[r2SCAN+rVV10] PuRhBi intermetallic (No. 62): density = 13.50 g/cm³, energy above competing phases = -44 meV/atom, cohesive energy = 4.64 eV/atom, states at Fermi level = 0.66 per eV per atom
[DFT-r2SCAN] Zr5Ge4 (zirconium germanide) (No. 193), (10-10) surface: work function = 4.39 eV
[DFT-r2SCAN] NaCl-type tin monoarsenide, helium interstitial: change of the cell's net moment with one He atom added = 0.00 μB
[derived from HSE06, and from the study of doping limits (r2SCAN, against HSE06's band edges)] AgIn3Sb2Te2 (No. 115): span between the two doping limits = 0.67 eV